{"formula": "Ba2SrLa3Ca6", "sg": "I4mm, No. 107", "xc": "CHGNet 0.3.0 (machine-learned potential)", "remark": "without LO-TO splitting", "maximum zone-center phonon frequency (no LO-TO splitting) [cm⁻¹]": 118}